Calculations on the reaction RuCpEt(CO)2 → Ru(C5H5)(CO)2* + Et* (RuCpEt(CO)2 = dicarbonyl(cyclopentadienyl)(ethyl)ruthenium) at a full inhibitor layer of aniline (bound by aniline → C6H6N* + ½ H2; 4.5 per nm²) on bare (100) face of TiN (1.78 nm² cell, gas at 10 Pa) with transition-state theory on optB88-vdW//r2SCAN+rVV10 (remark: not checked against measurements; from a constrained structure, not a true saddle; the final products' energy is unknown; the inhibitors move aside, over an unknown barrier; with estimated vibrations) yield a log10(net TOF / s⁻¹) at 150 °C, without competing reactions of -46.4, a log10(net TOF / s⁻¹) at 250 °C, without competing reactions of -37.6 and a log10(net TOF / s⁻¹) at 350 °C, without competing reactions of -31.6. With transition-state theory on optB88-vdW//r2SCAN+rVV10, we obtain for HfCl4 adsorbed on a full inhibitor layer of 1,3-diisopropylimidazol-2-ylidene (bound by IiPr → C9H15N2* + ½ H2; 1.9 per nm²) on bare Ru(0001) surface (1.57 nm² cell) (remark: not checked against measurements; with estimated vibrations) an Arrhenius E$_{a}$ for molecular desorption at 250 °C of 0.49 eV, a log10 of the rate constant for non-dissociative desorption in s⁻¹ at 150 °C of 10.6, a log10 of the rate constant for non-dissociative desorption in s⁻¹ at 250 °C of 11.7 and a log10 of the rate constant for non-dissociative desorption in s⁻¹ at 350 °C of 12.5. Calculations on the reaction Hf(NMe2)4 → Hf(NMe2)3* + NMe2* (Hf(NMe2)4 = tetrakis(dimethylamido)hafnium) at a full inhibitor layer of bis(dimethylamino)dimethylsilane (bound by SiMe2(NMe2)2 + H* → SiC4H12N* + C2H7N; 2.0 per nm²), less one molecule per cell, on amorphous MoO3 with 4.1 OH per nm² (a model of molybdenum's native oxide) (1.46 nm² cell) with rev-vdW-DF2//r2SCAN+rVV10 (remark: not checked against measurements; in the adsorbed product the ligand only bridges to the surface; one patch of a glass that a learned potential made) yield an E(adsorbed products) − E(separated reactants) of -1.39 eV. Calculations on the reaction O-H* + Ru(EtCp)2 → O-Ru(EtCp)* + EtCpH (Ru(EtCp)2 = bis(ethylcyclopentadienyl)ruthenium) at a full inhibitor layer of 1,3-diisopropylimidazol-2-ylidene (bound by IiPr + H* → C9H17N2*; 0.7 per nm²) on a-SiO$_{2}$ with an OH site density of 4.1 sites/nm² (1.45 nm² cell, gas at 10 Pa) with transition-state theory on ωB97M-V//r2SCAN+rVV10 (remark: not checked against measurements; one patch of a glass that a learned potential made; the product can fall back, so it assumes a further step that takes 1 s; the slab has a lower form; with estimated vibrations) yield a log10(net TOF / s⁻¹) at 250 °C, without competing reactions of -15.3 and a log10(net TOF / s⁻¹) at 350 °C, without competing reactions of -12.2.